Calculated properties

We ran DFT (LDA) on a neutral Sn-site vacancy in Ca<sub>3</sub>SnF<sub>2</sub> (Cmcm) (24-atom cell, from the pure elements) (remark: doubtful: it includes the strain energy of another functional's geometry) and found that its formation energy is 3.8 eV.

We ran PBEsol+DMFT on a neutral Ni-site vacancy (next to 6 Cu and 6 Ni) in Ni<sub>7</sub>Cu<sub>2</sub> (P-31m) (27-atom cell) and found that its largest lasting moment of a d shell in the paramagnet is 0.388 μB and its largest instantaneous moment of a d shell is 1.036 μB.